Computed values

According to r2SCAN, CaCO3-IIIb (remark: doubtful: it includes the strain energy of another functional's geometry) has a formation energy from the elements of -2.45 eV atom⁻¹. When CaCO3 (R-3c) is measured, the formation enthalpy is -1206.9 kJ/mol (298 K). According to LDA, the RhSb2 (001) surface (space group P2_1/c, No. 14) (6.0-Å-thick slab) (remark: doubtful: it includes the strain energy of another functional's geometry) has a surface energy of 0.81 J/m^2. According to r2SCAN+rVV10, Ag3Sc2AlO6 (space group C2/m) (remark: doubtful) has a m_h* (harmonic average over directions) of 2.127 m_0. At the PBEsol level, the (110) surface of Sc2MoMn (space group P4mm) (8.5 Å film) shows a surface energy of 1.60 J/m^2.